Calculated properties

Q: What does DFT-r2SCAN give for Sc4GaAsSe2 in #10?
A: The interband imaginary permittivity ε″ at 3 eV is 9.2 and the interband imaginary permittivity ε″ at 5 eV is 8.0.

Q: What does DFT-r2SCAN give for intermetallic Au2PtIn in #119?
A: The interband imaginary permittivity ε″ at 3 eV is 15 and the interband imaginary permittivity ε″ at 5 eV is 7.0.